Crystal; Space group; System; Functional; Remark; Ionization potential [eV]; experimental value
In₂GaP₃; P3m1; (11-20) face, 6.1-Å-thick slab; PBEsol; -; 5.28; -
layered hexagonal AlN; -; (10-10) face, 14.3-Å-thick slab; revPBE+D3; -; 4.48; AlN (P63mc): ionisation energy 9.5 eV (air-exposed epitaxial film, unchanged after sputter and anneal, synchrotron ARUPS)
wurtzite CdTe; P6₃mc; (10-10) face, 8.1-Å-thick slab; r2SCAN+rVV10; -; 5.60; CdTe (phase not stated): ionisation energy 5.78 eV (photothreshold)
ordered In₀.₇₅Ga₀.₂₅Se; Pm; two-dimensional crystal, 1-layer-thick film; optB88-vdW; doubtful; 6.21; -